Simulation summary

## Sn5Si in P-3m1
PBE results
cell volume per atom: 34 Å3/atom